DFT results

| compound | symmetry | theory | largest spin moment on one atom [μB] |
|---|---|---|---|
| MgVPI | P4/mmm, tetragonal | revPBE | 2.589 |
| Ba4EuHf4S13 | I4/mmm | PBE+U | 6.740 |